Task: estimate the PBEsol result for Y2AlC (R-3m).
Answer: electronic DOS in a window of about ±0.2 eV centered on the Fermi energy 0.751 states/eV per atom, mean magnitude of the group velocity on the Fermi surface 2.934 10⁵ m/s, polycrystalline shear modulus in the Voigt-Reuss-Hill approximation 35.64 GPa, Young's modulus (Voigt–Reuss–Hill average) 91.35 GPa, second-order elastic constant C11 138.0 GPa and second-order elastic constant C12 46.84 GPa

Task: estimate the PBEsol result for SnGe (R-3m).
Answer: electronic DOS in a window of about ±0.2 eV centered on the Fermi energy 0.181 states/eV per atom and mean magnitude of the group velocity on the Fermi surface 5.172 10⁵ m/s

Task: estimate the r²SCAN result for ZrTa2C (Cmmm).
Answer: electronic DOS in a window of about ±0.2 eV centered on the Fermi energy 0.521 states/eV per atom and mean magnitude of the group velocity on the Fermi surface 3.914 10⁵ m/s

Q: What does BEEF-vdW give for AgAuSn8 (C222) ((100)-plane biaxial strain: +2%) (remark: doubtful: it relaxed to a cell whose proportions differ from the given one's by over 8%)?
A: The electronic DOS in a window of about ±0.2 eV centered on the Fermi energy is 0.483 states/eV per atom, the strain energy Es is 4.243 meV atom⁻¹ and the average in-plane stress (tensile positive) is 1.236 GPa.

Task: estimate the PBEsol result for Sc2SbBi (P63/mmc).
Answer: electronic DOS in a window of about ±0.2 eV centered on the Fermi energy 0.239 states/eV per atom

Q: What does PBEsol give for CaZn2Al (R-3m)?
A: The electronic DOS in a window of about ±0.2 eV centered on the Fermi energy is 0.441 states/eV per atom, the mean magnitude of the group velocity on the Fermi surface is 7.044 10⁵ m/s, the polycrystalline shear modulus in the Voigt-Reuss-Hill approximation is 28.59 GPa, the Young's modulus (Voigt–Reuss–Hill average) is 72.35 GPa, the second-order elastic constant C11 is 123.3 GPa and the second-order elastic constant C12 is 38.35 GPa.

Q: What does PBEsol give for Ba2Cu2In (Immm)?
A: The electronic DOS in a window of about ±0.2 eV centered on the Fermi energy is 0.658 states/eV per atom, the polycrystalline shear modulus in the Voigt-Reuss-Hill approximation is 15.75 GPa, the Young's modulus (Voigt–Reuss–Hill average) is 41.39 GPa, the Drude ħω_p (rms average over x, y and z) is 3.599 eV, the ρ × λ (directional average) is 18.11 10⁻¹⁶ Ω m² and the polycrystalline Poisson's ratio ν (Hill average) is 0.314.

Task: estimate the rSCAN result for CoGaSn (F-43m).
Answer: electronic DOS in a window of about ±0.2 eV centered on the Fermi energy 0.631 states/eV per atom and mean magnitude of the group velocity on the Fermi surface 6.383 10⁵ m/s

Task: estimate the HISS result for Ta2V2WMo (P4mm) (in the Ta2V2WCr lattice).
Answer: electronic DOS in a window of about ±0.2 eV centered on the Fermi energy 0.779 states/eV per atom

Q: What does PBEsol give for FeNbF6 (Fm-3m)?
A: The electronic DOS in a window of about ±0.2 eV centered on the Fermi energy is 0.603 states/eV per atom, the DOS spin polarization near EF is -100 %, the polycrystalline shear modulus in the Voigt-Reuss-Hill approximation is 28.80 GPa, the Young's modulus (Voigt–Reuss–Hill average) is 77.72 GPa, the second-order elastic constant C11 is 183.2 GPa and the second-order elastic constant C12 is 37.55 GPa.

Task: estimate the BEEF-vdW result for Co2Al2Ge (P-3m1).
Answer: electronic DOS in a window of about ±0.2 eV centered on the Fermi energy 0.659 states/eV per atom

Task: estimate the optB88-vdW result for WRh (Pmma) ((010)-plane biaxial strain: +2.4%).
Answer: electronic DOS in a window of about ±0.2 eV centered on the Fermi energy 0.786 states/eV per atom and mean magnitude of the group velocity on the Fermi surface 5.040 10⁵ m/s

Task: estimate the HSE12s result for A15 V3Ga.
Answer: electronic DOS in a window of about ±0.2 eV centered on the Fermi energy 1.262 states/eV per atom

Q: What does LDA give for L12 Ni3Sn (Pm-3m)?
A: The electronic DOS in a window of about ±0.2 eV centered on the Fermi energy is 0.701 states/eV per atom and the mean magnitude of the group velocity on the Fermi surface is 1.482 10⁵ m/s.

Task: estimate the r²SCAN+rVV10 result for CoRuF6 (R-3) (at 3 GPa) (remark: doubtful: the run may have ended in a false, metastable or unconverged electronic or spin state).
Answer: electronic DOS in a window of about ±0.2 eV centered on the Fermi energy 0.544 states/eV per atom and DOS spin polarization near EF -100 %

Q: What does PBEsol give for MoCd4 (Im-3m) (on the lattice of MoIn4)?
A: The electronic DOS in a window of about ±0.2 eV centered on the Fermi energy is 0.718 states/eV per atom, the DOS spin polarization near EF is -43.96 % and the largest single-site spin moment (m_max) is 1.569 Bohr magnetons.

Q: What does HSE06 give for La2AsSe (P4/mmm)?
A: The electronic DOS in a window of about ±0.2 eV centered on the Fermi energy is 0.286 states/eV per atom and the mean magnitude of the group velocity on the Fermi surface is 8.825 10⁵ m/s.

Task: estimate the PBEsol+SOC result for SrRhO3 (Imma).
Answer: electronic DOS in a window of about ±0.2 eV centered on the Fermi energy 0.716 states/eV per atom, largest single-site spin moment (m_max) 0.478 Bohr magnetons and maximum absolute local orbital moment 0.040 Bohr magnetons

Q: What does PBEsol+SOC give for NiCrF6 (R-3) (remark: not the ground state)?
A: The electronic DOS in a window of about ±0.2 eV centered on the Fermi energy is 0.842 states/eV per atom, the largest single-site spin moment (m_max) is 2.076 Bohr magnetons and the maximum absolute local orbital moment is 0.147 Bohr magnetons.

Q: What does TM give for Cr3Si-type Mo3Sn ((001)-plane biaxial strain: -2%)?
A: The electronic DOS in a window of about ±0.2 eV centered on the Fermi energy is 0.582 states/eV per atom.

Q: What does PBEsol give for Nb3Ni2 (I4/mmm)?
A: The electronic DOS in a window of about ±0.2 eV centered on the Fermi energy is 0.949 states/eV per atom, the polycrystalline shear modulus in the Voigt-Reuss-Hill approximation is 53.11 GPa, the Young's modulus (Voigt–Reuss–Hill average) is 146.2 GPa, the second-order elastic constant C11 is 242.9 GPa, the second-order elastic constant C12 is 203.0 GPa and the second-order elastic constant C13 is 148.9 GPa.

Task: estimate the r²SCAN result for Y3TaN4 (Cmmm).
Answer: electronic DOS in a window of about ±0.2 eV centered on the Fermi energy 0.210 states/eV per atom

Task: estimate the LDA result for YZrP2 (R-3m).
Answer: electronic DOS in a window of about ±0.2 eV centered on the Fermi energy 0.379 states/eV per atom and mean magnitude of the group velocity on the Fermi surface 6.375 10⁵ m/s

Q: What does HSE06 give for Y2ZrScP2 (Immm) (under biaxial strain of +1.6% in the (001) plane, other dimensions fixed)?
A: The electronic DOS in a window of about ±0.2 eV centered on the Fermi energy is 0.828 states/eV per atom, the strain energy Es is 6.508 meV atom⁻¹ and the average in-plane stress (tensile positive) is 3.038 GPa.